Calculated properties

r2SCAN meta-GGA gives the (110) surface of Cs3BiS4 (Pnma) an E$_{surf}$ of 0.2 J m-2.
r2SCAN meta-GGA gives the (0001) surface of CsLuO2 (P63/mmc) (remark: may be polar) an E$_{surf}$ of 1.8 J m-2.
r2SCAN+rVV10 gives the (010) surface of Na3NbSe4 (Fdd2) an E$_{surf}$ of 0.3 J m-2.
r2SCAN meta-GGA gives the (110) surface of NaAg$_{2}$Mg$_{2}$Ga$_{3}$S$_{8}$ (Pc, monoclinic) an E$_{surf}$ of 0.5 J m-2.
r2SCAN+rVV10 predicts that the (211) surface of LiPtZn$_{2}$ (F$\bar{4}$3m, cubic) has an E$_{surf}$ of 1.4 J m-2.
r2SCAN+rVV10 predicts that the (01-12) surface of BaYO2 (R-3m) (remark: perhaps lowered by a distortion) has an E$_{surf}$ of 1.2 J m-2.
r2SCAN+D4 predicts that the (01-12) surface of Ra2P (P-3m1) has an E$_{surf}$ of 0.3 J m-2.
r2SCAN meta-GGA predicts that the (021) surface of Ca$_{2}$PaN$_{3}$ (Cmcm, orthorhombic) (remark: perhaps lowered by a distortion) has an E$_{surf}$ of 0.9 J m-2.
r2SCAN meta-GGA predicts that the (101) surface of BeZn$_{5}$P$_{4}$ (Pmmn, orthorhombic) has an E$_{surf}$ of 0.4 J m-2.
r2SCAN meta-GGA gives the (131) surface of MgTa$_{2}$N$_{4}$ (Cmcm, orthorhombic) an E$_{surf}$ of 1.7 J m-2.
r2SCAN meta-GGA gives the (121) surface of Nb$_{2}$FeNiSi$_{2}$ (Pmc2$_{1}$, orthorhombic) an E$_{surf}$ of 2.4 J m-2.
r2SCAN meta-GGA predicts that the (0001) surface of Hf$_{3}$Pt$_{2}$CuInGe$_{2}$ (P3m1, trigonal) has an E$_{surf}$ of 1.6 J m-2.
r2SCAN meta-GGA gives the (110) surface of Zn$_{23}$Be$_{8}$PtTe$_{32}$ (P$\bar{4}$2m, tetragonal) an E$_{surf}$ of 0.3 J m-2.
r2SCAN meta-GGA predicts that the (221) surface of LiCa$_{2}$ZnN (P4/mmm, tetragonal) has an E$_{surf}$ of 0.5 J m-2.
r2SCAN+U predicts that the (110) surface of Y$_{3}$Fe$_{3}$Sc$_{2}$O$_{12}$ garnet has an E$_{surf}$ of 2.2 J m-2.
r2SCAN meta-GGA gives the (11$\bar{2}$0) surface of HfTa$_{2}$Co$_{2}$CuInSn$_{2}$ (P3m1, trigonal) (spin-unpolarized) an E$_{surf}$ of 2.2 J m-2.
r2SCAN meta-GGA predicts that the (130) surface of Zr2Mn2FeAl (Cmcm) has an E$_{surf}$ of 1.9 J m-2.
r2SCAN meta-GGA predicts that the (1$\bar{1}$0) surface of GaAl$_{4}$Cr$_{2}$V$_{5}$O$_{18}$ (P$\bar{1}$, triclinic) has an E$_{surf}$ of 1.5 J m-2.
r2SCAN meta-GGA gives the (10$\bar{1}$1) surface of La$_{3}$As$_{5}$O$_{12}$ (R3, rhombohedral) an E$_{surf}$ of 0.6 J m-2.
r2SCAN+rVV10 predicts that the (112) surface of Cs8(SH)4(SeH)3F (Pm) (another cut) (remark: perhaps lowered by a distortion) has an E$_{surf}$ of 0.3 J m-2.
r2SCAN+U predicts that the (20-1) surface of Cu3Ge2Nb2O12 (C2/m) has an E$_{surf}$ of 1.1 J m-2.
r2SCAN+rVV10 gives the (210) surface of CdSiN$_{2}$ (Pna2$_{1}$, orthorhombic) (remark: may be polar) an E$_{surf}$ of 2.1 J m-2.
r2SCAN meta-GGA predicts that the (110) surface of Mg$_{38}$HgS$_{39}$ (P4, tetragonal) has an E$_{surf}$ of 0.6 J m-2.
r2SCAN meta-GGA gives the (001) surface of BaMgSb (P4/nmm, tetragonal) an E$_{surf}$ of 0.4 J m-2.
r2SCAN meta-GGA predicts that the (100) surface of Tl$_{3}$Sc$_{5}$O$_{12}$ (Pm, monoclinic) has an E$_{surf}$ of 1.3 J m-2.
r2SCAN meta-GGA gives the (11$\bar{2}$1) surface of Sr$_{2}$PtO$_{4}$ (P$\bar{6}$2m, hexagonal) (remark: may be polar) an E$_{surf}$ of 1.2 J m-2.
r2SCAN meta-GGA predicts that the (100) surface of Y$_{8}$AlSi$_{2}$O$_{16}$(AsO$_{4}$) (P1, triclinic) has an E$_{surf}$ of 1.2 J m-2.
DFT-LDA gives the (10$\bar{1}$1) surface of Ni$_{6}$GeP$_{2}$ (P$\bar{6}$2c, hexagonal) (spin-unpolarized) an E$_{surf}$ of 1.6 J m-2.
r2SCAN+rVV10 gives the (01$\bar{1}$2) surface of LaBN$_{2}$ (R$\bar{3}$c, rhombohedral) an E$_{surf}$ of 1.4 J m-2.
r2SCAN+rVV10 gives the (021) surface of Sb(BF$_{4}$)F$_{4}$ (Cmcm, orthorhombic) an E$_{surf}$ of 0.1 J m-2.
r2SCAN meta-GGA gives the (111) surface of Ba$_{8}$HfIr$_{4}$Ta$_{3}$O$_{24}$ (Pm$\bar{3}$m, cubic) an E$_{surf}$ of 1.6 J m-2.
r2SCAN+rVV10 predicts that the (0001) surface of Na$_{2}$Th$_{3}$Ge$_{3}$ (P6$_{3}$/mcm, hexagonal) has an E$_{surf}$ of 1.0 J m-2.